Simulation summary

Q: What does HSE06 give for monoclinic Sr2SnVO6 (P2_1/c)?
A: The ε_inf is 4.49, the refractive index (RI) is 2.12, the refractive index anisotropy (Δn) is 0.044, the reflectance in the transparent region below the gap is 0.129 and the electronic dipole polarizability is 15.9 Å³ per formula unit.

Q: What does r2SCAN + SOC give for holes in half-Heusler LuNiBi (F-43m) (remark: The undoped crystal's own electrons and holes change the coefficient by 10 μV/K or more up to 10¹⁹ per cm³ at 300 K, up to 10²⁰ at 600 K and up to 10²⁰ at 900 K, and the second set's often at heavier doping and lower temperature too. Those values, of which some even have their sign reversed, hang on the gap, and on giving electrons and holes the same relaxation time. HSE06 gives these bands a gap of 0.09 eV)?
A: The thermopower S with 1e+18 carriers/cm³ at 300 K is 83 uV/K, the thermopower S with 1e+19 carriers/cm³ at 300 K is 217 uV/K, the thermopower S with 1e+20 carriers/cm³ at 300 K is 87 uV/K and the thermopower S with 1e+21 carriers/cm³ at 300 K is 23 uV/K.

Q: What does r2SCAN give for monoclinic ZnBeSe2 (Cm) (remark: without LO-TO splitting)?
A: The maximum zone-center phonon frequency (no LO-TO splitting) is 512 cm-1.

Task: estimate the r2SCAN+rVV10 result for trigonal GaSiAsSe (P3m1).
Answer: Ga root mean square displacement (1D RMSD) at 0 K 0.045 Å, Si root mean square displacement (1D RMSD) at 0 K 0.050 Å, As root mean square displacement (1D RMSD) at 0 K 0.043 Å and Se root mean square displacement (1D RMSD) at 0 K 0.043 Å

Q: What does r2SCAN+U give for LiNbO3-type FeScO3 (at 600 kelvin)?
A: The ω at 50% κph accumulation (100 nm grains) is 114 cm-1 and the ω at 90% κph accumulation (100 nm grains) is 276 cm-1.

Q: What does r2SCAN give for beta-BaZn2P2 (at 300 kelvin)?
A: The lattice thermal conductivity along the a axis within a single 100 nm grain is 2.8 W m⁻¹ K⁻¹, the lattice thermal conductivity along the b axis within a single 100 nm grain is 2.8 W m⁻¹ K⁻¹ and the intragranular κ_lat along the c axis (grain size 100 nm) is 1.4 W m⁻¹ K⁻¹.

Q: What does r2SCAN give for orthorhombic YRhGa (Pnma)?
A: The ħω_p is 3.7 eV, the r.m.s. band velocity at the Fermi level is 0.41 ×10⁶ m/s, the Allen–Dynes logarithmically averaged phonon energy is 11 meV, the root-mean-square phonon energy ħω_2 weighted by electron–phonon coupling is 14 meV, the product λ⟨ω²⟩ of electron-phonon coupling strength and mean-square phonon energy is 110 meV² and the median phonon energy weighted by α²F(ω)/ω is 12 meV.

Q: What does r2SCAN give for hexagonal Tb3CuSiS7 (P6_3)?
A: The static εr is 15.1.

Q: What does r2SCAN give for cubic Fe15Co (Pm-3m)?
A: The Fe root mean square displacement (1D RMSD) at 0 K is 0.039 Å and the Co root mean square displacement (1D RMSD) at 0 K is 0.038 Å.

Q: What does HSE06 + SOC give for p-type transport in tetragonal silicon(IV) oxide (I-42d)?
A: The thermopower S with 1e+18 carriers/cm³ at 600 K is 843 uV/K, the thermopower S with 1e+19 carriers/cm³ at 600 K is 644 uV/K, the thermopower S with 1e+20 carriers/cm³ at 600 K is 447 uV/K and the thermopower S with 1e+21 carriers/cm³ at 600 K is 256 uV/K.

Q: What does r2SCAN+rVV10 give for Bi4SiSe7 (P-3m1)?
A: The volume is 27.6 Å³ per atom.

Q: What does HSE06 + SOC give for conduction electrons in tetragonal AgHg2BSe4 (I-4)?
A: The peak thermoelectric power factor per relaxation time at 900 K for a thermopower magnitude of 100 μV/K or more is 5.9 ×10¹⁰ W/(m K² s).

Q: What does HSE06 + SOC give for p-type transport in tetragonal Ba4SbPO (I4mm)?
A: The peak thermoelectric power factor per relaxation time at 600 K for a thermopower magnitude of 100 μV/K or more is 8.4 ×10¹⁰ W/(m K² s) and the peak thermoelectric power factor per relaxation time at 900 K for a thermopower magnitude of 100 μV/K or more is 18 ×10¹⁰ W/(m K² s).

Q: What does r2SCAN+rVV10 give for trigonal Mn2PS6 (P-31m)?
A: The square root of the c-axis mean-square displacement (MSD) of Mn at 298 K is 0.104 Å, the rms displacement of Mn perpendicular to c at 298 K is 0.067 Å, the square root of the c-axis mean-square displacement (MSD) of P at 298 K is 0.105 Å, the rms displacement of P perpendicular to c at 298 K is 0.074 Å, the square root of the c-axis mean-square displacement (MSD) of S at 298 K is 0.102 Å and the rms displacement of S perpendicular to c at 298 K is 0.079 Å.

Q: What does r2SCAN give for Ti2InN (P63/mmc)?
A: The ħω_p is 3.4 eV, the r.m.s. band velocity at the Fermi level is 0.34 ×10⁶ m/s, the Fermi-level density of states g(EF) summed over spin is 0.54 per eV per atom, the dimensionless electron–phonon coupling (EPC) strength λ is 0.44, the λtr is 0.38 and the median phonon energy weighted by α_tr²F(ω)/ω is 30 meV.

Q: What does r2SCAN give for monoclinic YSc3O6 (P2_1/m)?
A: The mean polar LO phonon energy is 80 meV.